{"formula": "Ce3Ni2Si2N3", "sg": "I4/mmm", "xc": "r2SCAN meta-GGA", "volume [Å³ per atom]": 15}
{"formula": "RbScO2", "sg": "I-42d", "xc": "HSE06 hybrid DFT", "net magnetic moment [μB per atom]": 0.0}
{"formula": "LiMgNi3Ga", "sg": "P63mc", "case": "spin polarization neglected", "xc": "r2SCAN+rVV10", "density [g/cm³]": 5.93, "cohesive energy [eV/atom]": 3.76, "states at Fermi level [per eV per atom]": 0.585}
{"formula": "LiCaC2N", "sg": "P1", "xc": "DFT (PBEsol)", "formation energy [eV per atom]": -0.4}